{"compound": "orthorhombic Pt2 Ta1", "space_group": "Immm", "method": "GGA-PBEsol", "mean density of states in a window of roughly ±0.2 eV centred on EF [states/eV per atom]": 0.503, "mean Fermi velocity ⟨vF⟩ [10⁵ m/s]": 6.282, "Voigt–Reuss–Hill shear modulus [GPa]": 122.4, "E_Hill [GPa]": 321.2, "Poisson's ratio νH in the Hill approximation": 0.312, "polycrystalline longitudinal sound velocity [km s⁻¹]": 4.693}
{"compound": "tetragonal Au1 B1", "space_group": "I4/mmm", "system": "cell parameters taken from PtB", "method": "TPSS", "mean density of states in a window of roughly ±0.2 eV centred on EF [states/eV per atom]": 0.435, "mean Fermi velocity ⟨vF⟩ [10⁵ m/s]": 6.744}
{"compound": "orthorhombic Ru1 W1", "space_group": "Pmma", "system": "cell parameters taken from WPt", "method": "GGA-PBEsol", "mean density of states in a window of roughly ±0.2 eV centred on EF [states/eV per atom]": 1.237, "mean Fermi velocity ⟨vF⟩ [10⁵ m/s]": 3.478}
{"compound": "cubic C1 Hf1 N3 Ti3", "space_group": "Pm3̄m", "method": "r²SCAN", "mean density of states in a window of roughly ±0.2 eV centred on EF [states/eV per atom]": 0.345}
{"compound": "tetragonal Al1 Zr2", "space_group": "I4/mcm", "system": "+3% strain applied along the [100] axis", "method": "WC", "mean density of states in a window of roughly ±0.2 eV centred on EF [states/eV per atom]": 1.211}
{"compound": "rhombohedral Al1 B1 Ga3 Sb5", "space_group": "R3m", "method": "LDA", "mean density of states in a window of roughly ±0.2 eV centred on EF [states/eV per atom]": 0.035}
{"compound": "hexagonal Al3 Cu2 Ir1 Y3", "space_group": "P6̄2m", "method": "SCAN", "mean density of states in a window of roughly ±0.2 eV centred on EF [states/eV per atom]": 0.794}
{"compound": "CoB", "space_group": "Pnma", "method": "BLYP", "mean density of states in a window of roughly ±0.2 eV centred on EF [states/eV per atom]": 0.330}
{"compound": "tetragonal Hf1 Pd2 Zr3", "space_group": "P4mm", "method": "vdW-DF-cx", "mean density of states in a window of roughly ±0.2 eV centred on EF [states/eV per atom]": 0.672}
{"compound": "In4GaAsBi4", "space_group": "Imm2", "system": "on the lattice of In4GaAsSb4", "method": "TASK", "mean density of states in a window of roughly ±0.2 eV centred on EF [states/eV per atom]": 0.024}
{"compound": "YCdCu", "space_group": "I4mm", "method": "r²SCAN+SOC", "mean density of states in a window of roughly ±0.2 eV centred on EF [states/eV per atom]": 0.599, "mean Fermi velocity ⟨vF⟩ [10⁵ m/s]": 5.250}
{"compound": "Al3CoNi2", "space_group": "P4/mmm", "method": "r²SCAN", "mean density of states in a window of roughly ±0.2 eV centred on EF [states/eV per atom]": 0.437}
{"compound": "trigonal Al1 Ga2 N2 P1", "space_group": "P3m1", "method": "OFR2", "mean density of states in a window of roughly ±0.2 eV centred on EF [states/eV per atom]": 0.073}
{"compound": "TiMo", "space_group": "Cmme", "method": "optPBE-vdW", "mean density of states in a window of roughly ±0.2 eV centred on EF [states/eV per atom]": 1.432, "mean Fermi velocity ⟨vF⟩ [10⁵ m/s]": 2.886}
{"compound": "tetragonal Ge1 Hf2", "space_group": "I4/mcm", "method": "r²SCAN+SOC", "mean density of states in a window of roughly ±0.2 eV centred on EF [states/eV per atom]": 0.326}
{"compound": "rhombohedral Ag1 Ba1 Cd1 Pd1", "space_group": "R3m", "system": "cell parameters taken from BaPdAgIn", "method": "LDA+SOC", "mean density of states in a window of roughly ±0.2 eV centred on EF [states/eV per atom]": 0.460, "mean Fermi velocity ⟨vF⟩ [10⁵ m/s]": 5.779}
{"compound": "orthorhombic Al2 As1 Ga2 N3", "space_group": "Pmm2", "method": "LDA", "mean density of states in a window of roughly ±0.2 eV centred on EF [states/eV per atom]": 0.106}
{"compound": "BaSrAuGa", "space_group": "R3m", "system": "on the lattice of BaSrIrGa", "method": "HSEsol", "mean density of states in a window of roughly ±0.2 eV centred on EF [states/eV per atom]": 0.737, "mean Fermi velocity ⟨vF⟩ [10⁵ m/s]": 3.385}
{"compound": "tetragonal Ca1 Ge1 Rh1 Si2", "space_group": "I4mm", "method": "r²SCAN+SOC", "mean density of states in a window of roughly ±0.2 eV centred on EF [states/eV per atom]": 0.358}
{"compound": "cubic Ru2 Si1 V1", "space_group": "Fm3̄m", "system": "at p = 5 GPa", "method": "GGA-PBEsol", "remark": "not the ground state", "mean density of states in a window of roughly ±0.2 eV centred on EF [states/eV per atom]": 0.828, "mean Fermi velocity ⟨vF⟩ [10⁵ m/s]": 2.081, "degree of spin polarisation around EF [%]": 66.76, "maximum local spin moment [μ_B]": 0.740}
{"compound": "cubic Hf3 Si1", "space_group": "Pm3̄m", "method": "HSE", "remark": "doubtful", "mean density of states in a window of roughly ±0.2 eV centred on EF [states/eV per atom]": 0.524}
{"compound": "tetragonal Ge1 Ni2 Pd1 Pt1 Si1", "space_group": "P4mm", "system": "-1.6% strain applied along the [110] axis", "method": "HSE", "mean density of states in a window of roughly ±0.2 eV centred on EF [states/eV per atom]": 0.117, "energy relative to the unstrained structure [meV atom⁻¹]": 2.765, "uniaxial stress (+ tensile, − compressive) [GPa]": -4.336}
{"compound": "tetragonal Au1 Ru2 Y3", "space_group": "P4/mmm", "system": "+3% strain applied along the [100] axis", "method": "GGA-PBEsol", "mean density of states in a window of roughly ±0.2 eV centred on EF [states/eV per atom]": 0.553, "uniaxial stress (+ tensile, − compressive) [GPa]": 3.414}
{"compound": "orthorhombic In1 Pt2 Zn1", "space_group": "Pmm2", "method": "LDA", "mean density of states in a window of roughly ±0.2 eV centred on EF [states/eV per atom]": 0.261, "mean Fermi velocity ⟨vF⟩ [10⁵ m/s]": 10.73}
{"compound": "TaZrCN", "space_group": "Pmm2", "method": "r²SCAN", "mean density of states in a window of roughly ±0.2 eV centred on EF [states/eV per atom]": 0.231}
{"compound": "tetragonal Hf1 In1 Ti1 Zn1", "space_group": "P4mm", "system": "(001) biaxial strain, ε = -1.2%", "method": "r²SCAN+SOC", "mean density of states in a window of roughly ±0.2 eV centred on EF [states/eV per atom]": 0.915, "mean Fermi velocity ⟨vF⟩ [10⁵ m/s]": 2.782, "energy relative to the unstrained structure [meV atom⁻¹]": 2.368, "⟨σ∥⟩ (tension positive) [GPa]": -1.848}
{"compound": "Na2Rh", "space_group": "Fm-3m", "system": "at 4 GPa", "method": "r²SCAN+SOC", "mean density of states in a window of roughly ±0.2 eV centred on EF [states/eV per atom]": 1.169, "maximum local spin moment [μ_B]": 0.082, "maximum on-site orbital magnetic moment (absolute value) [μ_B]": 0.038}
{"compound": "tetragonal Al3 Zr1", "space_group": "P4/mmm", "system": "cell parameters taken from Mg₃Zr", "method": "r²SCAN+rVV10", "mean density of states in a window of roughly ±0.2 eV centred on EF [states/eV per atom]": 0.739, "mean Fermi velocity ⟨vF⟩ [10⁵ m/s]": 4.538}
{"compound": "trigonal Hf1 N1 W1", "space_group": "P31m", "method": "HSE", "mean density of states in a window of roughly ±0.2 eV centred on EF [states/eV per atom]": 0.227}
{"compound": "trigonal Pt2 S2 Se4 Zr1", "space_group": "P3m1", "system": "+1.5% shear, axes [112̄0] and [11̄00]", "method": "LDA", "mean density of states in a window of roughly ±0.2 eV centred on EF [states/eV per atom]": 0.134}
{"compound": "orthorhombic Al1 Au3 Zn2", "space_group": "Cmmm", "system": "at p = 10 GPa", "method": "r²SCAN", "mean density of states in a window of roughly ±0.2 eV centred on EF [states/eV per atom]": 0.191}
{"compound": "tetragonal Ir1 Nb1 Ta2", "space_group": "P4₂/mmc", "method": "MS-PBEl", "mean density of states in a window of roughly ±0.2 eV centred on EF [states/eV per atom]": 0.472}